First-principles data

When a defect pair of substitutional Pt and the Li interstitial in diamond cubic Si (defect charge -1, total spin 1, approximate point group Cs) is calculated with HSE06 (remark: the ground state is unsure; sensitive to the k-mesh), the total lithium spin population is 0.04 electrons, the total platinum spin population is 0.50 electrons and the total silicon spin population is 1.46 electrons.
We ran PBEsol ΔSCF on r2SCAN+rVV10 geometries on a C atom (in C9H17N2Zr; bonded to H, 2 C and Zr; one of 5 alike) of the adsorbed product of the step O-H* + ZrCp(NMe2)3 → O-Zr(C5H5)(NMe2)2* + HNMe2 on HfO2(001) (monoclinic, hydroxylated, bridging OH at 7.6 nm⁻²) (at a coverage of 0.95/nm²) (remark: not checked against measurements; the product may have lower forms) and found that its C 1s core-level shift (CLS) vs. C bonded to H, 2 C and Zr in gas-phase ZrCp(NMe2)3 is -0.08 eV.
When a Mo substitutional on In in c-In2O3 (In site (C2), charge +2, total moment 1 μB, without free-carrier scattering) is calculated with r2SCAN + T-matrix and Boltzmann transport (remark: this method missed its lab check on dopants that give free carriers; the defect's scattering is probably a little low; leaves out scattering by the defect's spin or reorientation), the lattice thermal conductivity κ_L (300 K, 1e17 defects/cm³) is 13.4 W m-1 K-1, the κ_lat(300 K) at a defect concentration of 1×10¹⁸ cm⁻³ is 13.4 W m-1 K-1, the k_L (300 K, defect conc. 1e19 cm⁻³) is 13.3 W m-1 K-1, the lattice thermal conductivity (LTC) with 1 × 10^20 defects/cm^3 at T = 300 K is 12.1 W m-1 K-1 and the 300 K lattice thermal conductivity at a defect density of 1E21 cm-3 is 8.32 W m-1 K-1.
We ran rev-vdW-DF2 on the sublimation 1/4 Zn4(C5H9O)4(Et)4(s) → ZnC7H14O(g) (C5H9O has SMILES [O-]CC1CCC1) (2 formula units per primitive cell of the I41/a molecular crystal) (remark: this method missed its lab check on differences between like compounds; probably too high, as the crystal has no thermal expansion or disorder) and found that its subl. entropy (298 K, 1 bar) is 239 J/(mol K).
We ran DD-RSH-CAM on a La substitutional on Mg in Cd1 Mg3 Te4 in P-43m (alloy with an ordered atomic arrangement) (remark: this charge state isn't settled) and found that its nearest-neighbour La–Te distance, charge state +1 is 3.07 Å, its off-center distance of the La dopant, charge state +1 is 0.03 Å, its nearest-neighbour La–Te distance, charge state -1 is 3.09 Å and its off-center distance of the La dopant, charge state -1 is 0.27 Å.
When the recoil ejection of O from the surface of H-capped Si0.5Ge0.5(100)-(2×1) surface (one H per dimer atom) to which 6.5 O per nm² have been added (1.22 nm² slab at 0 K, O launched at 12.02 eV along the outward normal from 1.21 Å below the top atom, 2 bonds to substrate Si, single run) is calculated with r2SCAN molecular dynamics, the highest force resisting the escape of O from the surface is 6.41 eV/Å, the outward normal displacement of O at peak force is 0.89 Å, the ejection angle from the surface normal as the O clears the surface is 59 °, the lateral KE of the ejected O as it comes clear is 0.67 eV, the kinetic energy in the slab upon escape of the oxygen atom is 1.91 eV and the maximum substrate atom displacement at the moment of O escape is 1.11 Å.
When the metal atom (of those within 4 Å) whose 1s level changes most at interstitial H (charge +1) in a-InGaZnO (In:Ga:Zn = 2:1:2) is calculated with LAK on r2SCAN geometries (remark: such values missed their lab check, which had only other elements; a learned potential made the glass; some sites include a lasting rearrangement of the glass), the ¹¹⁵In NMR quadrupolar coupling magnitude abs(C_Q), averaged over 12 In sites is 224 MHz, the ¹¹⁵In C_Q magnitude (min. of 12 In sites) is 133 MHz, the ¹¹⁵In C_Q magnitude (max. of 12 In sites) is 375 MHz, the 1σ spread in the magnitude of C_Q(¹¹⁵In) across 12 In sites is 78 MHz, the mean magnitude of the ¹¹⁵In quadrupolar coupling constant C_Q over the 6 sites coordinated by 5 O is 260 MHz and the mean magnitude of the ¹¹⁵In quadrupolar coupling constant C_Q over the 5 sites coordinated by 6 O is 181 MHz.
We ran r2SCAN+rVV10 on the etch step (*NH)SiF2(CH3) + HF(g) + NH3(g) → *NH2 + NH3(g) + SiF3(CH3)(g) (HF breaking the last Si-N back bond, with NH3 as the proton's relay) on (101)-oriented α-cristobalite SiO2 with 4.9 single surface silanol groups per square nanometer (1.63 nm² surface cell) (remark: a proton is already shared or passed in the adsorbed state) and found that its vibrational zero-point correction to ΔE‡ with respect to the pre-reaction adsorption complex is -0.08 eV and its ZPE correction to the coadsorption energy of both molecules before reaction is 0.23 eV.
We ran r2SCAN + Kubo-Greenwood on PBEsol geometries on randomly placed Ir atoms on Cu sites in Cu in Fm-3m (12.0 per 100 lattice sites, atoms at rest, averaged over directions) and found that its residual (zero-temperature) resistivity is 68.3 μΩ-cm and its specific residual resistivity of the defects ρ_0/c is 5.7 μΩ cm per % of sites.
We ran HSE06 on r2SCAN geometries on an O atom (bonded to 3 Ga; 3.64 Å from the defect) (the lower in coupling of 2 such) at an O vacancy holding two H (charge +2; as one H on metal and a hydroxyl; the missing O was bonded to 3 Ga; nearest metals Ga at 1.9 Å, Ga at 2.3 Å, Ga at 2.5 Å, Ga at 2.7 Å and Ga at 2.9 Å) in glassy Ga2O3 (remark: such values missed their lab check; a learned potential made the glass) and found that its ¹⁷O quadrupole coupling constant (C_Q) is 4.94 MHz.
We ran r2SCAN on HSE06 geometries on a defect pair of substitutional B and substitutional Mg in C in Fd-3m (net charge +1, S = 1 spin state, roughly trigonal (C_3v)) (remark: such values missed their lab check; not corrected for spin contamination) and found that its spin-spin contribution to the zero-field splitting D is 2241 MHz and its magnitude of the spin-spin contribution to the fine-structure parameter E is 0.00 MHz.
When interstitial I diffusion in Hf1 N1 in Fm-3m (in its equilibrium configuration I kicks out a host N atom and occupies its site) is calculated with r2SCAN+rVV10 on rescaled r2SCAN geometries (remark: not checked against measurements; the lowest interstitial has a host atom off its site, which may take a high barrier to reach; the small cell strains the interstitial, raising its energy; the small cell strains the saddle, raising its energy; a lower path may have been missed; reaching this path from the most stable site may cost more), the 3D migration energy barrier E_m without zero-point correction is 3.59 eV and the ZPE-corrected 3D migration barrier (ZPE from r2SCAN) is 3.57 eV.
We ran rev-vdW-DF2 on adsorbed atomic H on Al/Rh-terminated, (110)-oriented RhAl predosed with Rh to a coverage of 15.8 × 10¹⁴ adatoms/cm² (surface cell area 1.01 nm²) and found that its net atoms-in-molecules (AIM) charge of the adsorbate is -0.16 e, its ΔWF on adsorption is 0.01 eV and its highest unscaled harmonic adsorbate frequency ω_max is 1071 cm^-1.
We ran rev-vdW-DF2 on the reaction Sc(MeCp)3* → Sc(cyclo[C(CH2)CHCHCHCH])(MeCp)2* + H* on Al/Sc-terminated Al3Sc(111) precovered with 15.3 Al per nm² (2.03 nm² cell) (remark: this method missed its lab check on clean surfaces' barriers; the surface itself rearranges; it binds differently on the clean surface) and found that its transition-state energy relative to that on the clean surface, both referenced to the gas phase is 0.05 eV.
We ran PBEsol ΔSCF on r2SCAN+rVV10 geometries on a surface Zn atom (bonded to 4 O, and to O of the adsorbate; 1.1 Å below the adsorbate-free surface's top heavy atom; one of 2 alike) beside the adsorbed product of the step OH* + EtOH → OEt* + H2O on hydroxylated wurtzite ZnO(0001), with 5.6 bridging OH per nm² (coverage 0.92 per nm²) (remark: the slab has an unscreened polarization field; the slab's own field lowers the top's lines by roughly 0.2 eV against the substrate's; its calibration, in a metal, may not carry over; the product may have lower forms) and found that its E_B(Zn 2p3/2) (adsorbate-free surface E_vac = 0, calibrated to one experimental line) is 1024.39 eV.
When the aqueous cleavage of the B-O bond of B(OH)F-OSi(OH)3 (a cluster model of borosilicate glass) by F⁻ with NH4⁺ (3 further explicit waters, etchant at 1 mol/L, its parts already together, associative path) is calculated with LC-ωPBE-D3(BJ)/SMD//B3LYP-D4 (remark: this method missed its lab check; rough, as its top isn't a saddle), the Gibbs free energy barrier at 25 °C (largest rise from the reactants or any preceding minimum) is 83.3 kJ mol⁻¹ and the log10 k (Eyring, per bond, k in s⁻¹, 25 °C, 1 M preassociated etchant) is -1.8.
When beryllium and silicon co-doped zinc blende GaN, 8.33 at.% Be and 8.33 at.% Si on the cation sublattice (zero stress, one Ga40Be4Si4N48 special quasirandom structure (SQS)) is calculated with PBEsol (remark: not checked against measurements), the a-axis lattice constant is 4.428 Å.
We ran HSE06 on r2SCAN geometries on As-substituted GaN (P63mc, N-site dopant fraction 2.78%, dopant concentration 1.2×10²¹ cm⁻³) (periodic dopants in charge state q = 0, undoped lattice parameters from r2SCAN, w/o SOC) (remark: not checked against measurements; the valence band edge is ill-defined) and found that its calculated mean energy of the in-gap impurity band above the valence band maximum is 0.38 eV, its calculated low-energy edge of the impurity band in the forbidden gap, measured from the VB top is 0.15 eV, its calculated upper edge of the dopant-induced band in the gap with respect to the valence-band maximum is 0.63 eV, its occupied fraction of the impurity-derived gap states is 100 %, its As character of the in-gap impurity band is 25 % and its percentage of the dopant-induced band in the gap residing on the atoms next to arsenic is 17 %.
We ran optB88-vdW//rev-vdW-DF2 on the surface reaction N2O_ads → N2_ads + O_ads on Rh(111) with 9.9 × 10¹⁴ cm⁻² of preadsorbed O (surface cell area 1.01 nm²) (remark: the same calculation in rev-vdW-DF2 missed its lab check on clean surfaces' barriers; the barrier may be far too high, as the path may not begin at the reactant's lowest pose; the layer rearranges into a higher form than its reference, and a lower one may exist; the search may have missed a lower arrangement of the layer) and found that its forward barrier E_a,fwd, referenced to the adsorbed reactant is 1.07 eV and its transition-state energy relative to the gas-phase reactant is 0.77 eV.
When N on O's site next to Ti on Hf's site in HfZrO4 in Pc (polar orthorhombic phase, Hf and Zr in alternate (001) planes, charge 0, spin 1/2, on the O site with 2 Hf and 1 Zr at a mean 2.11 Å, about C1 symmetry, nucleus: Zr with 6 O at 2.02 to 2.27 Å and 1 N at 2.29 Å, 2.29 Å from the atom with the most spin) is calculated with r2SCAN on HSE06 geometries (remark: this charge is never the stable one), the atomic spin population (Voronoi partitioning) is -0.007 electrons.
When the reactant complex of the gas-phase abstraction Rh(Me-amd)(CO)2 + F → Rh(CH3NC(CH3)NCH2)(CO)2 + HF (doublet; Me-amd: N,N'-dimethylacetamidinate) is calculated with PW6B95-D3(BJ)//ωB97X-D3(BJ) (remark: not checked against measurements), the ΔH(298 K) relative to separated reactants is -233.9 kJ mol⁻¹.
We ran r2SCAN on an O atom (bonded to 1 Ga and 2 Zn at 1.84 to 1.99 Å) in amorphous GaZnO_x (Ga/Zn = 1/1) (quenched sample no. 5, free of defects) (remark: such values missed their lab check; a learned potential made the glass) and found that its ¹⁷O quadrupole coupling constant (C_Q) is 4.52 MHz and its quadrupolar asymmetry parameter η_Q is 0.37.
We ran ωB97M-V/SMD//B3LYP-D4 on the second transition state in the aqueous cleavage of the Si-Si bond of SiHF2-SiH3 (a cluster model of silicon) by water (helped by NH3) (3 further explicit waters, etchant at 1 mol/L, associative path; at this point: Si-Si breaks) and found that its bond order (Wiberg) of the Si–Si linkage to the departing fragment is 0.26, its IAO atomic charge at the Si centre is 1.69 e and its charge of the departing Si atom in the intrinsic atomic orbital basis is -0.24 e.
When the O atom (of those within 4 Å) whose 1s level changes most at an O vacancy (charge 0) in amorphous In-Zn oxide (In:Zn = 1:2) is calculated with LAK on r2SCAN geometries (remark: such values missed their lab check; a learned potential made the glass; some sites may ionize in a larger cell; some sites aren't minima in HSE06; some sites include a lasting rearrangement of the glass), the ¹⁷O C_Q magnitude (mean of the 9 sites with 1 In and 3 Zn neighbors) is 1.85 MHz.
We ran r2SCAN on Y migration by the vacancy mechanism in Ti3SiC2 in P63/mmc (on Si's site, paired with a vacancy of Si) and found that its QTAIM charge of Y in the ground-state configuration is 0.75 e, its m_Y, lowest-energy state is 0 μB, its relaxation volume in the lowest-energy state is 10.1 Å3, its d_min(Y-Ti) in the lowest-energy configuration is 2.79 Å and its d_min(Y-Si) in the lowest-energy configuration is 3.04 Å.
When O vacancy with 2 added H atoms near the amorphous Al2O3/amorphous SiO2 interface (within non-crystalline SiO2, 0.5 Å from interface no. 1) is calculated with HSE06 (remark: one site in one model; not checked against measurements), the binding energy of 2 H atoms relative to separate interstitials 4.3 Å into amorphous SiO2 (positive if bound), Fermi level at the amorphous Al2O3 conduction-band edge is 1.32 eV.
We ran r2SCAN on an O atom (bonded to 2 Ta at 1.90 to 2.05 Å with an angle of 130°; 1.8 Å from the defect's centre; 3.2 Å into the amorphous Ta2O5 from the electrode's outer plane) at an O vacancy (1.9 Å into the amorphous Ta2O5 from the electrode's outer plane) in a stack of amorphous Ta2O5 between TiN(001) electrodes with 5.2 more O per nm² (remark: one small model of the interface; a lower structure may be missing) and found that its Bader partial charge q of oxygen (ground state) is -1.24 e and its number of extra electrons on the core-ionised atom in bands within approximately 1 eV of the Fermi level is 0.00.
We ran LAK on r2SCAN geometries on SnO2 (P42/mnm) with V on 4.17% of the Sn sites (1.1×10²¹ cm⁻³) (periodic array of neutral dopants, at the undoped r2SCAN lattice, no spin-orbit coupling) (remark: not checked against measurements) and found that its average energy above E_V of the second-lowest majority-spin V d-derived level in the CB is 4.13 eV, its minimum energy of the second-lowest majority-spin V d band within the conduction band, measured from the valence-band edge is 3.83 eV, its top of the second-lowest majority-spin V d-derived conduction-band level, measured from the valence band maximum is 4.35 eV, its vanadium (V) d level filling, second-lowest majority-spin level in the conduction band is 0.0 % and its V-projected weight of the second-lowest majority-spin V d level within the conduction band is 53 %.
We ran LC-ωPBE-D3(BJ)/SMD//B3LYP-D4 with no outer waters and a literature proton hydration energy on the aqueous equilibrium [Mn(C6H5O2)(H2O)4]⁺ ⇌ [Mn(C6H4O2)(H2O)4] + H⁺ (ligand, in any protonation state: catecholate) (remark: the same calculation in ωB97M-V/SMD missed its lab check; the method's mean absolute error on like measurements is 4.1 log units) and found that its ionisation constant pKa at 25 °C is 10.5.
When a Ni substitutional on Sn in rutile SnO2 (+1 charge state, S = 1/2, near-C2v symmetry) is calculated with HSE06, the total nickel spin population is -0.02 electrons, the total oxygen spin population is 1.04 electrons and the total tin spin population is -0.01 electrons.
We ran ωB97M-V/SMD//B3LYP-D4 on the second transition state in the aqueous oxidation of the Si-Si bond of SiH(SiH3)F-SiH3 (a cluster model of silicon) by peracetic acid with HF (3 further explicit waters, etchant at 1 mol/L, its parts already together, multistep oxidation; at this point: Si-O forms, Si-Si breaks, O-O breaks and 3 H transfers) and found that its bond order (Wiberg) of the Si–Si linkage to the departing fragment is 0.72, its IAO atomic charge at the Si centre is 0.88 e and its charge of the departing Si atom in the intrinsic atomic orbital basis is 0.37 e.
We ran PBEsol on a 2-atom Bi cluster on bare rutile TiO2(110) (unreacted with the surface) (remark: the same calculation in r2SCAN+rVV10 missed its lab check; depends on the slab's thickness) and found that its heaped or upright minus flat-lying energy difference is 0.49 eV.